The (100) facet of pyroxmangite (manganese metasilicate) (terminated by O (out of MnO3) over Mn (out of MnO), O (out of MnO), MnO2 (out of MnO3) and Si, from the bulk band edges) was studied in r2SCAN+U, where its electron affinity χ equals 2.9 eV.
The (001) facet of AgCuCdGeSe4 (I-4, No. 82) (terminated by half a plane of AgCu over 2 Se, from the bulk band edges) was studied in r2SCAN+rVV10, where its electron affinity χ equals 4.7 eV.
Within r2SCAN+U, the (100) surface of CuMnSbO6 (P42nm) (ending in 3 O over CuMnSb, pattern: 1 of 2 that end so, from the bulk band edges) is found to have an electron affinity χ of 7.3 eV.
The (101) facet of La2Te4O11 (C2/c, No. 15) (terminated by Te over O, from the bulk band edges) was studied in DFT-r2SCAN, where its electron affinity χ equals 1.9 eV.
The (101) facet of Ba2CrO4 (Pnma, No. 62) (terminated by 2 O over Ba, from the bulk band edges) was studied in r2SCAN+U, where its electron affinity χ equals 1.2 eV.
The (11-20) surface of CaBiO3 (R3) (ending in 2 O over O, from the bulk band edges) was studied in DFT-HSE06, where its electron affinity χ equals 4.2 eV.
The (110) facet of Rb2PtAs2 (Cmcm, No. 63) (terminated by Rb over As and Rb, from the bulk band edges) was studied in r2SCAN+rVV10 (remark: The ionisation energy lies outside the usual range, so it may be wrong), where its electron affinity χ equals 1.0 eV.
The (100) facet of Li3RhH6 (Pnma, No. 62) (terminated by Li over LiH2, from the bulk band edges) was studied in DFT-r2SCAN, where its electron affinity χ equals 2.8 eV.
The (11-20) facet of CsNiI3 (P6_3/mmc, No. 194) (terminated by half a plane of CsNiI over I, from the bulk band edges) was studied in r2SCAN+U+rVV10, where its electron affinity χ equals 3.5 eV.
The (100) facet of spinel MgRh2O4 (terminated by half a plane of Mg over 2 O, from the bulk band edges) was studied in DFT-HSE06, where its electron affinity χ equals 2.2 eV.
The (100) facet of TaVO5 (P2_1/c, No. 14) (terminated by O over V and O, from the bulk band edges) was studied in DFT-r2SCAN, where its electron affinity χ equals 6.2 eV.
Within DFT-r2SCAN, the (010) surface of CdZn4Se4S (Imm2) (ending in Zn over Se, Se, Zn and CdS, from the bulk band edges) is found to have an electron affinity χ of 4.2 eV.
The (01-12) surface of Ba2SrWO6 (R-3) (ending in O over 2 Ba, from the bulk band edges) was studied in DFT-r2SCAN, where its electron affinity χ equals 0.9 eV.
Within DFT-HSE06, the (110) facet of Mg2CdZnS4 (I-42m, No. 121) (terminated by CdZnS2 over S, from the bulk band edges) is found to have an electron affinity χ of 3.8 eV.
Within DFT-HSE06, the (112) facet of ordered Hf0.75Ti0.25O2 (I-42m, No. 121) (terminated by O over O and 2 O, from the bulk band edges) is found to have an electron affinity χ of 3.1 eV.
The (10-11) facet of KGdS2 (R-3m, No. 166) (terminated by half a plane of K over S, from the bulk band edges) was studied in DFT-HSE06, where its electron affinity χ equals 1.9 eV.
The (210) surface of Ag2B2Se3S (C2) (ending in S over Ag, from the bulk band edges) was studied in DFT-HSE06, where its electron affinity χ equals 3.3 eV.
Within DFT-r2SCAN, the (10-11) facet of Sr14Al8Ge3 (R-3, No. 148) (terminated by half a plane of Sr over Sr, from the bulk band edges) is found to have an electron affinity χ of 2.7 eV.
Within r2SCAN+U, the (010) facet of Ba5Mo2O10 (Cc, No. 9) (terminated by half a plane of Ba4O2 over O, from the bulk band edges) is found to have an electron affinity χ of 1.3 eV.
Within DFT-HSE06, the (14-50) surface of CsBrF6 (R-3) (ending in 2 F (out of CsBrF6) over CsBrF4 (out of CsBrF6) and CsBrF6, from the bulk band edges) is found to have an electron affinity χ of 3.7 eV.
The (001) facet of LaMoO4F (lanthanum fluoride molybdate) (C2/m, No. 12) (terminated by O over Mo, from the bulk band edges) was studied in DFT-HSE06, where its electron affinity χ equals 4.4 eV.
The (11-1) facet of Cu2HgSiTe3Se (Cm, No. 8) (terminated by half a plane of Hg over Se, from the bulk band edges) was studied in DFT-HSE06, where its electron affinity χ equals 4.3 eV.
Within DFT-HSE06, the (001) facet of beta-BaV2(P2O7)2 (terminated by O over PO, from the bulk band edges) is found to have an electron affinity χ of 5.7 eV.
Within DFT-HSE06, the (0001) facet of Sr3Nb2O8 (R-3m, No. 166) (terminated by Sr over 3 O, from the bulk band edges) is found to have an electron affinity χ of -0.6 eV.